Simulation summary

| Crystal | Symmetry | Functional | γ (r2SCAN) [mJ/(mol K²)] |
|---|---|---|---|
| Er₂CuGa | P4/mmm | r²SCAN with the coupling to phonons | 7.56 |
| L12 Zr₃Al | - | r²SCAN with the coupling to phonons | 9.07 |
| LuNb₂B₄ | Immm | r²SCAN with the coupling to phonons | 4.72 |
| Pd₂AsSe | P2₁/c | r²SCAN with the coupling to phonons | 7.63 |